| crystal | space group | case | functional | remark | result |
|---|---|---|---|---|---|
| orthorhombic SrMg₂Pt (010) surface | Cmcm, No. 63 | top layer Sr, then 2 Mg | r2SCAN meta-GGA | - | tensile surface stress averaged over directions 0.6 N/m |
| double perovskite Ba₂YSbO₆ | - | F substituting for O (FO) | r²SCAN with HSE06 band edges | - | zero phonon line (hole capture at charge -1) 3.81 eV; relaxation energy (hole capture at charge -1) 1.52 eV; mean phonon energy (hole capture at charge -1) 56 meV; lower bound on the Huang Rhys factor (hole capture at charge -1) 27.2; classical barrier to nonradiative capture (hole capture at charge -1) 0.87 eV; emission peak if radiative (hole capture at charge -1) 2.30 eV |
| ZnVFeO₄ | Fd3̄m, No. 227 | disordered solid solution | r²SCAN+U | - | mean sizes of spin moments in atomic spheres (Fe) 3.99 μB; mean sizes of spin moments in atomic spheres (V) 1.51 μB; mean sizes of spin moments in atomic spheres (O) 0.10 μB |
| monoclinic CuNbO₃ | C2/m, No. 12 | H in an interstitial position (Hᵢ) | r²SCAN with HSE06 band edges | - | zero phonon line (hole capture at charge 0) 1.74 eV; relaxation energy (hole capture at charge 0) 0.32 eV; mean phonon energy (hole capture at charge 0) 82 meV; lower bound on the Huang Rhys factor (hole capture at charge 0) 3.9; classical barrier to nonradiative capture (hole capture at charge 0) 1.58 eV; emission peak if radiative (hole capture at charge 0) 1.42 eV |
| wurtzite-stannite Cu₂HgSiSe₄ | - | - | r2SCAN meta-GGA | - | energy of formation -0.4 eV/atom |
| Ba2Sb3 | P21/c | (10-1) surface, ending in Sb over 4 Sb | r²SCAN+rVV10 | - | surface energy 0.5 J/m2 |
| Sr3ZnPdO6 | R-3c | Li on Zn's site, in the growth that favours it most | r²SCAN with HSE06 band edges | further charges may be stable | formation energy with Fermi level at valence band top (charge +1) 0.95 eV; formation energy with Fermi level at valence band top (charge 0) 0.90 eV; formation energy with Fermi level at valence band top (charge -1) 1.62 eV |
| hexagonal ErCuSn (213̄0) surface | P6₃/mmc, No. 194 | top layer a half-occupied layer of Er, then CuSn | r2SCAN meta-GGA | - | tensile surface stress averaged over directions 0.8 N/m |
| orthorhombic CsReO₄ (001) surface | Pnma, No. 62 | top layer 2 O, then Cs | r2SCAN meta-GGA | - | surface energy 0.1 J/m2 |
| monoclinic Sn₂SbSe₆ | C2/m, No. 12 | - | r²SCAN+rVV10 | - | exfoliation energy 18.1 meV/Å²; exfoliation energy 77 meV/atom; layer states at Fermi level 0.20 per eV per atom; layer work function 5.54 eV; layer thickness between outermost nuclei 3.24 Å |
| AgSiF5 | C2/c | (11-1) surface, ending in Ag over F | r2SCAN meta-GGA | - | outer atoms move out from slab middle (Ag) -0.31 Å |
| monoclinic Na₂CO₃ (101) surface | C2/m, No. 12 | top layer NaCO₂, then O | r2SCAN meta-GGA | - | outer atoms move out from slab middle (Na) -0.24 Å; outer atoms move out from slab middle (C) -0.08 Å; outer atoms move out from slab middle (O) -0.19 Å |
| rhombohedral Mn₃WO₆ (112̄0) surface | R3̄, No. 148 | top layer a half-occupied layer of Mn, then 2 O | r²SCAN+U | - | moment within spheres of topmost atoms (Mn) 3.77 μB |
| SiAs4Se8 | F-43m | As on Si's site, in the growth that favours it most | r²SCAN+rVV10 with HSE06 band edges | - | formation energy with Fermi level in mid gap 0.03 eV |
| quartz (SiO₂) | P3₂21, No. 154 | Al–Na defect pair (Al_Si–Naᵢ) | PBE0 | the host may rearrange around Al_Si–Na_i(-2); some electrons of Al_Si–Na_i(-2) may be the host's own | transition level above valence band (0/-2) 7.92 eV |
| tetragonal LaFeRhGe₂ (103) surface | I4̄m2, No. 119 | top layer Fe, then Ge and, on the other side, top layer Rh, then Ge | r2SCAN meta-GGA | - | mean surface energy 1.13 J/m²; mean tensile surface stress averaged over directions 0.5 N/m |
| trigonal GeAs₄Se₇ (0001) surface | P3̄m1, No. 164 | top layer Se, then As, Se and As, from the bulk band edges | HSE06 hybrid DFT | - | ionization energy 5.3 eV |
| cubic ZnTe | F4̄3m, No. 216 | Cl–vacancy defect pair (ClTe–VTe) | HSE06 hybrid DFT | - | metastable transition level above valence band (+3/+2) 1.06 eV; metastable transition level below conduction band (+3/+2) 1.18 eV |
| monoclinic CoGeO₃ (010) surface | - | top layer 2 O, then Co | r²SCAN+U | - | outer atoms move out from slab middle (O) -0.05 Å |
| trigonal Bi₂SbSe₃ | P3̄m1, No. 164 | - | r²SCAN+rVV10 | - | energy of formation -0.4 eV/atom |
| orthorhombic ordered Cd₀.₅Zn₀.₅S (100) surface | Pmc2₁, No. 26 | top layer ZnS, then CdS, from the bulk band edges | HSE06 hybrid DFT | - | electron affinity 4.2 eV |
| C28H24CoN4O10 | P-1 | (101) surface, ending in H over H2O (out of H3O), H2O (out of H2ON), CON (out of C2ON), C, CH (out of CH2O) and C, from the bulk band edges | r²SCAN+rVV10 | - | electron affinity 4.0 eV |
| CuPt-ordered Ga₀.₅Al₀.₅As | - | - | r2SCAN meta-GGA | - | volume 23 Å³/atom |
| wurtzite GaN | P63mc | Al on Ga's site next to interstitial Be | HSE06 hybrid DFT | shallow levels aren't counted | only stable charge 2 e |